Computed values

Compound & Space group & Case & Functional & Remark & Result \\
\hline
MoWIn$_2$O$_8$ & P$\bar{1}$, triclinic & - & PBEsol & - & density of states within about 0.4 eV of the Fermi energy 0.345 states/eV per atom; degree of spin polarisation around E$_F$ 23.56 % \\
delafossite CuInO$_2$ & - & substitutional sulfur impurity at the oxygen site (S$_{O}$), S doping level: 3.12% & DD-r2SCANH & doubtful: differences from other cells or methods may come from unequal k-meshes, smearings or other settings & calculated maximum bandgap in the neighbourhood of the Fermi energy 2.398 eV; calculated HOMO-LUMO energy gap ΔE$_{HL}$ 2.398 eV \\